Computed values

one-shot HSE06 on r2SCAN+rVV10 orbitals and geometries run on freestanding (-111)-oriented monoclinic ZrO2 (P21/c) thin film with a thickness of 5 cation layers, 3 H2O adsorbed on each surface per 44 Å² cell (remark: this method missed its lab check; sensitive to the arrangement of H; the k-mesh can miss a band edge) finished: ionization energy (IE) from the bulk VBM to the mean vacuum level of the two faces = 6.95 eV
one-shot HSE06 on r2SCAN+rVV10 orbitals and geometries run on free-standing HfO2 slab (parent phase: tetragonal P42/nmc, orientation: (001), cation layers: 6), 2 oxygen per 25 Å² of each face exchanged for 2 fluorine apiece, indices for lattice parameters 3.6, 3.6 and 5.2 Å (remark: not checked against measurements; it may have no barrier to the lower form; only metastable; the k-mesh can miss a band edge) finished: ionisation potential averaged over the two faces = 9.06 eV, depth of the conduction band minimum below the vacuum level, averaged over both faces = 3.18 eV, computed band gap (counting any surface states) = 5.88 eV
r2SCAN+rVV10 run on freestanding (111)-oriented Hf0.5Zr0.5O2 thin film 3 cation layers thick, cut from the ferroelectric orthorhombic Pca2_1 phase, c as the polar axis, Hf and Zr alternating plane by plane, 45 Å² slab cell with 1 × (F replacing O on its negative face plus F⁻ added on its positive face) (remark: not checked against measurements; the k-mesh can miss a band edge) finished: surface ionization energy at the positive end of the polarization = 7.39 eV, ionisation potential at the negatively polarised face = 7.01 eV, χ (P⁺ surface) = 3.09 eV, electron affinity χ of the negatively poled surface = 2.71 eV, computed band gap (counting any surface states) = 4.29 eV